cubic InP (F-43m, No. 216), vacancy–Si defect pair (VIn–SiIn), charge -1, spin 1/2, about C1 symmetry, nucleus: P with 4 In at 2.56 to 2.57 Å, 4.09 Å from the atom with the most spin; DD-PBE0 on HSE06 geometries (remark: the isotropic part lacks core polarization); A_iso(³¹P): 27.1 MHz; axial hyperfine parameter b of phosphorus-31 (with A∥ = a + 2b): 16.6 MHz
4H-CSi, P–Mg defect pair (PSi–MgSi), 4H polytype, charge 0, spin 1/2, on the quasi-cubic site of Si and the quasi-cubic site of Si, about C1 symmetry, nucleus: P with 4 C at 1.74 to 1.84 Å, part of the defect, 3.79 Å from the atom with the most spin; r²SCAN on HSE06 geometries (remark: the isotropic part lacks core polarization); A_iso(³¹P): -4.99 MHz; axial hyperfine parameter b of phosphorus-31 (with A∥ = a + 2b): 0.50 MHz
zinc-blende GaP (F-43m), Zn on Ga's site next to interstitial H, charge -1, spin 1/2, about Cs symmetry, nucleus: P with 4 Ga at 2.36 to 2.38 Å, 2.38 Å from the atom with the most spin, mean of 2 alike; DD-PBE0 on HSE06 geometries (remark: this charge is never the stable one; the isotropic part lacks core polarization); A_iso(³¹P): 65.3 MHz; axial hyperfine parameter b of phosphorus-31 (with A∥ = a + 2b): 9.55 MHz
HfSiO4 (I41/amd), F on O's site next to P on Si's site, charge -1, spin 1/2, about C1 symmetry, nucleus: P with 3 O at 1.66 to 1.78 Å and 1 Si at 2.45 Å, part of the defect and with the most spin; DD-PBE0 on HSE06 geometries (remark: this charge is never the stable one; the isotropic part lacks core polarization); A_iso(³¹P): 1766 MHz; axial hyperfine parameter b of phosphorus-31 (with A∥ = a + 2b): 190 MHz
sinoite (N2OSi2), P–P defect pair (PSi–PSi), charge -1, spin 1/2, about C1 symmetry, nucleus: P with 3 N at 1.53 to 1.69 Å and 1 O at 1.59 Å, part of the defect, 4.84 Å from the atom with the most spin; HSE06 hybrid DFT (remark: this charge is never the stable one; the isotropic part lacks core polarization); A_iso(³¹P): -0.28 MHz; axial hyperfine parameter b of phosphorus-31 (with A∥ = a + 2b): 0.24 MHz